crystal, symmetry, method, modulus of elasticity in shear [GPa], modulus of elasticity [GPa]
Ge₂ScZn₂, "Cmcm, no. 63", r2SCAN, 59, 145